First-principles data

When C on N's site with added H near the interface of pseudomorphic Al0.25Ga0.75N on GaN(0001) (3.6 Å into the Al0.25Ga0.75N from interface 1, the Ga face, (0001), of GaN against Al0.25Ga0.75N) is calculated with HISS (remark: one site in one model; shallow levels aren't counted), the stable charge across the gap of GaN is 0.00 e.
When C on N's site with added H near the interface of Si3N4 on the polar faces of GaN (interface 2 (Si<sub>3</sub>N<sub>4</sub> on N-polar GaN(000-1)), 6.0 Å into the GaN) is calculated with HISS (remark: one site in one model; shallow levels aren't counted), the stable charge across the gap of GaN is 0.00 e.
When an N dangling bond (backed by three Ga) with added OH near the interface of Al2O3 on GaN(0001) (interface 2 (Al<sub>2</sub>O<sub>3</sub> on N-polar GaN(000-1)), 1.3 Å into the GaN) is calculated with r2SCAN (remark: one site in one model; shallow levels aren't counted; a lower structure may be missing; its depth differs with its charge), the stable charge across the gap of GaN is 0.00 e.